Calculated properties

r2SCAN+rVV10 gives a free-standing (001) slab of monoclinic (P21/c) ZrO2 with 6 cation layers (2×1 cell, bare, doped with 1 La for Zr and 1 F for O per 54 Å² cell, dopants in the second cation layer) (remark: not checked against measurements) a mean doping-induced bond-vector change in cation layer 1 from the dopant-side face of 0.13 angstrom, a mean doping-induced bond-vector change in cation layer 2 from the dopant-side face of 0.20 angstrom, a mean doping-induced bond-vector change in cation layer 3 from the dopant-side face of 0.12 angstrom, a mean doping-induced bond-vector change in cation layer 4 from the dopant-side face of 0.04 angstrom, a mean doping-induced bond-vector change in cation layer 5 from the dopant-side face of 0.02 angstrom and a mean doping-induced bond-vector change in cation layer 6 from the dopant-side face of 0.02 angstrom.